First-principles data

Q: What does PBEsol give for titanite-type MnSi₂O₅ (nonmagnetic calculation)?
A: The energy relative to the ferromagnetic start is 2347 meV per Mn atom.